Calculated properties

- unpassivated, adsorbate-free Si(001) surface, 2×1, reaction Si3H8(g) → SiH(SiH3)2* + H* (dissociative adsorption) at neighbouring atoms of two dimers in one row (bare Si and bare Si), 2.36 nm² supercell: transition-state theory on HSE06-D3(BJ)//r²SCAN+rVV10 (remark: r2SCAN+rVV10 missed its lab check on barriers; a barrierless path may exist; a state with two lone dangling bonds may have a lower, spin-polarized form) log10 k_ads→TS (k in s⁻¹) at 800 °C 10.3, log10 k_ads→TS (k in s⁻¹) at 1000 °C 10.7
- dimerized Si0.5Ge0.5(100)-2×1 with one H adsorbed at each end of every dimer, reaction Si-H* + ZrCl4 → Si-ZrCl3* + HCl (ligand exchange on a hydrogen-ended surface), 1.22 nm² supercell: transition-state theory on ωB97M-V//r²SCAN+rVV10 (remark: not checked against measurements; one random arrangement of the alloy; the products lie above the transition state) log10 k_ads→TS (k in s⁻¹) at 300 °C -2.2, log10 k_ads→TS (k in s⁻¹) at 400 °C 0.1
- α-cristobalite SiO2(101) slab terminated by 4.9 single Si–OH groups per nm² of surface, etch step (*O)3Si(OH) + H2O(g) + NH3(g) → (*O)2Si(OH)2 + *OH + NH3(g) (H2O breaking the Si-O back bond, with NH3 as the proton's relay), cell area 1.63 nm²: transition-state theory on RPBE//r²SCAN+rVV10 (remark: r2SCAN+rVV10 missed its lab check on barriers; the products lie above the transition state) log10 of the elementary-step rate constant in s⁻¹ from the adsorbed state at T = 25 °C -13.0, log10 of the elementary-step rate constant in s⁻¹ from the adsorbed state at T = 250 °C -2.6, log10 of the elementary-step rate constant in s⁻¹ from the adsorbed state at T = 600 °C 2.9
- clean 2×1-reconstructed Si(001) surface with one C impurity just beneath the reaction site, reaction GeH4(g) → GeH3* + H* (dissociative adsorption) at the two atoms of one dimer (bare Si and bare Si), 2.36 nm² supercell: transition-state theory on HSE06-D3(BJ)//r²SCAN+rVV10 (remark: r2SCAN+rVV10 missed its lab check on barriers; a barrierless path may exist) log10 k_ads→TS (k in s⁻¹) at 1000 °C 11.0
- hydroxylated monoclinic HfO2(-111), with 2.3 terminal OH and 2.3 bridging OH per nm², reaction O-H* + HfCp(NMe2)3 → O-Hf(NMe2)3* + CpH (first ligand exchange), 1.31 nm² cell: transition-state theory on ωB97M-V//r²SCAN+rVV10 (remark: r2SCAN+rVV10 missed its lab check on barriers; a higher saddle may lie on the way; a lower path may exist) log10 k_ads→TS (k in s⁻¹) at 100 °C 2.8, log10 k_ads→TS (k in s⁻¹) at 200 °C 4.9, log10 k_ads→TS (k in s⁻¹) at 300 °C 6.3, log10 k_ads→TS (k in s⁻¹) at 400 °C 7.2